DFT results

underdense amorphous InGaZnO4 of density 4.75 g/cm³, O atom (bonded to 2 Ga and 1 Zn; 3.95 Å from the defect) at an O vacancy (charge 0; the missing O was bonded to 2 In and 1 Zn; nearest metals In at 2.1 Å, In at 2.2 Å, Zn at 2.5 Å, Zn at 2.8 Å and Zn at 3.6 Å) by r2SCAN (remark: not checked against measurements; a learned potential made the glass; with the core hole its sign may differ) -> initial-state O 1s core-level binding energy shift relative to the O average in the defect-free film 0.30 eV, defect-induced initial-state shift in the O 1s binding energy of the same atom -0.23 eV